| formula | space group | functional | remark | result |
|---|---|---|---|---|
| SbTaBi2I2 | P-6m2 | LAK | - | density of states within about 0.2 eV of the Fermi level 0.564 states/eV per atom |
| NiCoFe2 | P2/m | r2SCAN meta-GGA | doubtful: it includes the strain energy of another functional's geometry | energy of formation -0.06 eV per atom |